crystal  space group  method  result
Al-Rh compound AlRh  I4_1/amd, tetragonal  SG4  average DOS within approximately ±0.2 eV of the Fermi level 0.820 states/eV per atom; mean Fermi speed 3.975 10⁵ m/s; Drude ħω_p (rms average over x, y and z) 5.460 eV; unscreened plasma energy in the basal plane 5.814 eV; c-axis Drude plasma frequency 4.674 eV; direction-averaged ρλ 7.755 10⁻¹⁶ Ω m²
Ca-Ag-Al compound CaAgAl6  P4/mmm, tetragonal  AM05  average DOS within approximately ±0.2 eV of the Fermi level 0.228 states/eV per atom